| Crystal | Symmetry | Case | Method | Surface energy γ [J m⁻²] | expt. |
|---|---|---|---|---|---|
| PrNi2Bi2 | P4/nmm | (111) surface, no spin | r²SCAN | 0.77 | - |
| MgZn2(AsO4)2(011) | P21/c | - | r²SCAN | 0.56 | - |
| RhNb31N32(100) | Pm-3m | - | r²SCAN | 1.01 | - |
| BeZnSi2P4 | I-4 | (102) surface | r²SCAN | 1.12 | - |
| rock-salt indium(III) arsenide(210) | - | - | r2SCAN+rVV10 | 0.68 | InAs (F-43m): surface energy = 0.43 J/m² (single crystal, (110) face, indentation) |
| Cu4Au3Al(112) | P4/mmm | - | r²SCAN | 1.15 | - |
| RbHgSbSe3(001) | P21/c | - | r2SCAN+rVV10 | 0.40 | - |
| InAl3P4(210) | P-43m | - | r²SCAN | 1.17 | - |